Simulation summary

Within LAK ΔSCF on r2SCAN geometries, a Zn atom (neighbours O at 1.99, 2.01 and 2.01 Å; H at 1.65 Å; nearest metal Zn at 2.80 Å; 1.65 Å from the defect) at interstitial H (charge -1; as H on metal; nearest metals Zn at 1.7 Å, In at 2.0 Å, Ga at 2.4 Å, Zn at 3.0 Å and Ga at 3.1 Å) in melt-quenched amorphous InGaZnO₄ (quench rate 3 K/ps) (remark: not checked against measurements; a learned potential made the glass; usually not the lowest form at this charge; without the cell's charged background, about 0.2 eV higher per unit of positive charge) is found to have a core-level Zn 2p binding-energy shift (relative to its element's mean in the defect-free film) of -0.24 eV.